formula; case; method; remark; result
H/Si(111) at 1 ML coverage (one H atop each surface Si); "band of the antisymmetric Hf-N stretch of N bonded to two C and Hf (mixed with the rock of CH3 bonded to C; skeletal bend at N bonded to two C and Hf; one mode per cell) at the reacting site after the step Si-H* + Hf(NEtMe)4 → Si-Hf(NEtMe)3* + HNEtMe, cell area 1.2 nm²"; r2SCAN+rVV10; the product may have lower forms; "mean length of the stretching bonds 2.011 Å; Cartesian force constant between the bond's two atoms (along the bond) 19.7 eV/Å²; share of the named motion in the band 32 %"
amorphous indium-gallium oxide (1:2 In:Ga); O atom (bonded to 2 Ga at 1.82 to 1.85 Å), quenched, defect-free, sample ID 2; HSE06 on r2SCAN geometries; "such values missed their lab check; a learned potential made the glass"; quadrupole coupling C_Q of ¹⁷O 5.31 MHz
gas-phase abstraction SiH(N(CH3)2)3 + H → Si(N(CH3)2)3 + H2; -; ωB97X-D3(BJ); -; "activation entropy at 298 K and 1 bar (from separated reactants, doublet path) -77.4 J/(mol K); zero-point contribution to the activation enthalpy (from separated reactants, doublet path) -3.1 kJ/mol"
the gas-phase dissociative ionization e⁻ + SiHClBrI → SiClBrI⁺ + H + 2 e⁻; -; B2GP-PLYP-D3(BJ)//ωB97X-D3(BJ); not checked against measurements; thermochemical threshold energy at 0 K 11.09 eV
thermal ALD of TiSi2 on Si-terminated C54-TiSi2(111) from TiCpCl3, then SiH3N(CH3)2; doses: 10 Pa for 2 s then 100 Pa for 10 s, with 5 s purges; a mean-field microkinetic model on r2SCAN+rVV10//rev-vdW-DF2 (worse than guessing on published processes); "this model missed its lab check; the model has no sink for the precursor's carbon, so any that stays limits growth; saturation is unsure, as dense layers rebuild the surface; no growth of TiSi2, with solid SiC favoured; that may be false, as this functional puts deposition too far uphill"; "net Si growth per cycle (200 °C) 0.00 atoms/nm²; net Ti growth per cycle (200 °C) 0.00 atoms/nm²; net Si growth per cycle (300 °C) 0.00 atoms/nm²; net Ti growth per cycle (300 °C) 0.00 atoms/nm²"
amorphous InGaZnO4 cooled from the melt at 3 K/ps; "O atom (bonded to 1 In, 1 Ga and 1 Zn; 3.88 Å from the defect) at an O vacancy holding one H (charge +1; as H on metal; the missing O was bonded to 3 In; nearest metals In at 1.9 Å, In at 2.2 Å, In at 2.3 Å, Ga at 2.9 Å and Ga at 3.5 Å)"; r2SCAN; "such values missed their lab check; a learned potential made the glass"; "quadrupole coupling C_Q of ¹⁷O -4.84 MHz; field-gradient asymmetry η 0.75"
In-Ga-Zn oxide (amorphous, 10:1:1 metal atomic ratio); "In atom (bonded to 4 O and 1 H; to 6 O without the defect; 1.94 Å from the defect) at an O vacancy holding one H (charge +1; as H on metal; the missing O was bonded to 3 In; nearest metals In at 2.0 Å, In at 2.3 Å, In at 2.4 Å, In at 3.1 Å and In at 3.6 Å)"; r2SCAN; "not checked against measurements; a learned potential made the glass; without the cell's charged background, about 0.2 eV higher per unit of positive charge; with the core hole its sign may differ"; "initial-state In 1s binding-energy shift (relative to its element's mean in the defect-free film) 0.48 eV; initial-state In 1s binding-energy shift (relative to the same atom without the defect) 0.22 eV"
unsupported (100) nanosheet comprising 6 cationic layers of m-ZrO2 (P21/c); 2 H2O(ads) per side per cell, cell area 28 Å²; r2SCAN on r2SCAN+rVV10 geometries; not checked against measurements; energy relative to the bulk monoclinic (P21/c) phase and free H2O at 0 K -36.8 meV per cation
monoclinic Ga2O3; substitutional tungsten impurity at the gallium site, Ga site in a shell of 6 O, mean radius 2.00 Å, charge states +3 and +2 with net moments of 0 μB and 1 μB respectively; DD-r2SCAN; -; "mass-weighted displacement ΔQ between the charge states (+3/+2) 2.29 amu^½ Å; largest displacement of an atom between the charge states (+3/+2) 0.13 Å"
the gas-phase dissociation NbO2Cl⁺ → NbOCl⁺ + O; -; ωB97M-V//ωB97X-D3(BJ); not checked against measurements; dissociation energy at 0 K 3.76 eV
gas-phase reaction ZrCl3(NHMe) → ZrHCl3 + HN=CH2; -; r2SCAN-D4//PBE0-D3(BJ); not checked against measurements; reaction enthalpy at 298 K 248.9 kJ/mol
neutral aqueous hydrolysis of GaF2(H2O)–OGa(OH)2(H2O) (a cluster mimicking Ga2O3) at the Ga–O bond; hydrolysis in pure water, 3 additional explicit water molecules; B3LYP-D4/C-PCM; "this method missed its lab check; the metal has fewer neighbors than in many solids, so may react far more easily than its film; the metal may hold too few waters; ωB97M-V's barriers on metals are below measured ones; forms with a further bridge, which can be much lower, were left out"; Gibbs energy rise at 25 °C (between the two points that set ωB97M-V's barrier) 35.4 kJ/mol
gas-phase reaction MoOF4 + Si(NH2)4 → MoO(NH2)F3 + SiF(NH2)3; "second reactant: a molecular model of an amino group; surface modeled: silicon nitride"; transition-state theory with Eckart tunneling on PBE0-D3(BJ)//ωB97X-D3(BJ); "not checked against measurements; overstated, as the saddle lies below the reactants"; "log10 of the rate constant in cm³ molecule⁻¹ s⁻¹ (100 °C, high-pressure limit) -14.7; log10 of the rate constant in cm³ molecule⁻¹ s⁻¹ (200 °C, high-pressure limit) -14.7; log10 of the rate constant in cm³ molecule⁻¹ s⁻¹ (300 °C, high-pressure limit) -14.7; log10 of the rate constant in cm³ molecule⁻¹ s⁻¹ (400 °C, high-pressure limit) -14.7"
pristine W(110) after an uptake of 4.7 Cl atoms nm⁻²; recoil ejection of WCl from the surface, kick along the outward normal to the group WCl as a whole with ligands that it shared with its neighbours, which has 10 W-W, 1 W-Cl and 2 Cl-W bonds to the surface and whose W lies 1.83 Å below the highest atom, 0.85 nm² cell at 0 K, one trajectory after a recoil of 13.84 eV; r2SCAN molecular dynamics; -; "kinetic energy of the WCl along the normal (at 15.72 fs) 12.21 eV; kinetic energy of the WCl along the normal (at 32.84 fs) 9.35 eV; kinetic energy of the WCl along the normal (at 52 fs) 7.33 eV; kinetic energy of the WCl along the normal (at 69.56 fs) 5.94 eV; kinetic energy of the WCl along the normal (at 95.32 fs) 4.24 eV; kinetic energy of the WCl along the normal (at 124.28 fs) 2.89 eV"
amorphous In-Ga-Zn oxide (In:Ga:Zn = 2:1:1); "In atom (bonded to 5 O; 2.65 Å from the defect) at interstitial H (charge +1; as a hydroxyl; nearest metals In at 2.6 Å, In at 2.7 Å, In at 2.7 Å, Zn at 2.8 Å and Ga at 3.2 Å)"; r2SCAN; "such values missed their lab check, which had only other elements; a learned potential made the glass"; "quadrupole coupling C_Q of ¹¹⁵In -104 MHz; field-gradient asymmetry η 0.82"
w-AlN; substitutional palladium impurity at the aluminum site; HSE06; "less sure for a partly filled d or f shell; the host's gap may be too narrow"; "transition level above valence band (+1/0) 1.13 eV; transition level below conduction band (+1/0) 4.46 eV; transition level above valence band (0/-1) 2.48 eV; transition level below conduction band (0/-1) 3.12 eV; transition level above valence band (-1/-2) 3.53 eV; transition level below conduction band (-1/-2) 2.07 eV"
sinoite (N2OSi2); oxygen monovacancy, ground-state configuration in each charge state; DD-r2SCAN; not checked against measurements; "relaxation volume (charge -1, Fermi level at the valence band top) -5.3 Å³; relaxation volume (charge -1, Fermi level at the conduction band bottom) -15.4 Å³"
amorphous SiO2 with a surface OH density of 4.1 nm⁻²; "C atom (in a molecule with no bond to the surface; bonded to 2 H, N and C; one of 2 alike) of intact adsorbed SiMe3(NEt2), at a coverage of 0.69/nm²"; PBEsol ΔSCF on r2SCAN+rVV10 geometries; "not checked against measurements; one small patch, and a learned potential made the glass; the surface is metastable, as it has a lower form; at best metastable, as a reacted form is lower"; core-level C 1s binding-energy shift (relative to C bonded to 2 H, N and C in gaseous SiMe3(NEt2)) 0.35 eV
aqueous [VF6]³⁻; octahedral, triplet; ωB97M-V/SMD//B3LYP-D4 with 12 explicit outer waters; -; total intrinsic atomic orbital charge on the outer waters -0.69 e
LaF3(0001) facet; reaction La* + 3 F* + 3 CH3COOH(g) → La vacancy + La(CH3COO)3(g) + 3 HF(g) at a top La atom (originally bonded to 9 F), 1.33 nm² surface cell; HSE06-D3(BJ)//r2SCAN+rVV10; r2SCAN+rVV10 missed its lab check on which materials etch; overall reaction energy per atom removed 5.51 eV
Al substituting for Si at the coincidence interface of Si-terminated CoSi2(111) with Ta-terminated WC-type TaN(0001); one solute atom per 0.86 nm², matched at 7:12 surface cells, rotated by 10.9°, TaN strained by -2.2% and -2.2%; r2SCAN; "this method missed its lab check; an idealized interface, with no sites tried inside the TaN; the conductor would break within itself first"; "Rice-Wang change in the work of separation per solute atom (negative if embrittling) (solute on the CoSi2 fracture surface) 0.32 eV; change in the work of separation per area (solute on the CoSi2 fracture surface) 0.06 J/m²"
otherwise clean Si(001)-2×1, with its top three layers of Ge; reaction Cl* + H* → HCl(g) (recombinative desorption) at the two atoms of one dimer (Ge-Cl and Ge-H), 2.36 nm² surface cell; transition-state theory on r2SCAN+rVV10; this method missed its lab check on barriers; "log10 of the rate constant of crossing the barrier in s⁻¹ (400 °C) -0.6; log10 of the rate constant of crossing the barrier in s⁻¹ (600 °C) 2.6; log10 of the rate constant of crossing the barrier in s⁻¹ (800 °C) 4.6; log10 of the rate constant of crossing the barrier in s⁻¹ (1000 °C) 6.0"
gas-phase abstraction Ir(EtCp)(chd) + OH → Ir(cyclo[CH2CHCHCHCHCH])(EtCp) + H2O; chd: 1,3-cyclohexadiene; transition-state theory with Eckart tunneling on PW6B95-D3(BJ)//ωB97X-D3(BJ); "not checked against measurements; part of the path wasn't followed, so the barrier may be higher; overstated, as the saddle lies below the reactants"; "log10 of the rate constant in cm³ molecule⁻¹ s⁻¹ (100 °C, high-pressure limit) -9.5; log10 of the rate constant in cm³ molecule⁻¹ s⁻¹ (200 °C, high-pressure limit) -9.9; log10 of the rate constant in cm³ molecule⁻¹ s⁻¹ (300 °C, high-pressure limit) -10.4; log10 of the rate constant in cm³ molecule⁻¹ s⁻¹ (400 °C, high-pressure limit) -10.7"
splitting of CH3NH2* into co-products CH3* and NH2* on the (10-15) face of ruthenium; -; rev-vdW-DF2; this method missed its lab check; "activation barrier from the adsorbed reactant 1.68 eV; energy of the transition state relative to the gas-phase reactant 0.13 eV"
the gas-phase reaction AlMe2(NHMe) → AlMe2 + NHMe; -; a collision-limit estimate on ωB97M(2)//PBE0-D3(BJ); not checked against measurements; "log10 of an upper bound on the high-pressure rate constant in s⁻¹ (200 °C) -28.8; log10 of an upper bound on the high-pressure rate constant in s⁻¹ (300 °C) -20.5; log10 of an upper bound on the high-pressure rate constant in s⁻¹ (400 °C) -14.7"
bixbyite O3Y2; oxygen divacancy, charge -1, spin 1/2, about C2 symmetry, nucleus: Y with 5 O at 2.23 to 2.33 Å, 3.56 Å from the atom with the most spin, mean of 2 alike; PBEsol on HSE06 geometries; -; net spin on the atom (in its Voronoi cell) 0.006 electrons
wurtzite AlN alloyed with Sr and Hf at 4.17% and 4.17% of the cation sites, respectively; zero pressure, one Al44Sr2Hf2N48 SQS; r2SCAN+rVV10; -; longitudinal sound speed along c at open circuit 9.71 km/s
the aqueous cleavage of the Si-N bond of SiH3-NHSiH3 (a cluster model of hydrogen-rich nitride or polysilazane) by OH⁻; 3 further explicit waters, etchant at 1 mol/L, associative path; ωB97M-V/SMD//B3LYP-D4; "this method missed its lab check; ωB97M-V's Si-N barriers are far below those from measured etch rates"; "gas-phase electronic part of the Gibbs energy barrier at 25 °C -81.2 kJ/mol; continuum solvation part of the Gibbs energy barrier at 25 °C 60.5 kJ/mol; zero-point part of the Gibbs energy barrier at 25 °C 10.6 kJ/mol; thermal enthalpy part of the Gibbs energy barrier at 25 °C -3.0 kJ/mol; entropic (-TΔS) part of the Gibbs energy barrier at 25 °C 56.0 kJ/mol"
protolytic equilibrium [PtCl(OH)3(H2O)2] ⇌ [PtCl(OH)4(H2O)]⁻ + H⁺ in aqueous medium; -; r2SCAN-D4/SMD//B3LYP-D4 with no outer waters and a literature proton hydration energy; "the same calculation in ωB97M-V/SMD missed its lab check; the method's mean absolute error on like measurements is 4.0 log units"; pKa at 25 °C 4.1
face-centred cubic Ir(111) / O / face-centred cubic Ir(111) stack with O at 3.5 × 10¹⁴ cm⁻²; layers listed bottom to top, parallel close-packed rows, the two electrodes aligned; r2SCAN; "this method missed its lab check; an idealized interface"; work of separation (at the weakest cut) 3.80 J/m²
gas-phase dissociation GeCl(NMe2)⁺ → Ge(NMe2)⁺ + Cl; -; ωB97M-V//ωB97X-D3(BJ); not checked against measurements; dissociation energy at 0 K 2.28 eV
reaction H2SO4(g) + e⁻ → SO2(OH)⁺(g) + OH⁻(g) + e⁻; parent molecule: sulfuric acid; ωB97M-V//ωB97X-D3(BJ); not checked against measurements; thermochemical threshold energy at 0 K 11.70 eV